Task: estimate the GGA-PBEsol result for tetragonal MgCd$_2$HgS$_4$ [I$\bar{4}$2m] (-0.5% biaxial strain in the (001) plane) (remark: without LO-TO splitting).
Answer: highest optical phonon frequency at Γ 345 cm^-1

Q: What does r²SCAN+rVV10 give for tetragonal Sc$_2$Pd$_4$ZnGa [P4/mmm]?
A: The calculated E$_g$ is 0.00 eV.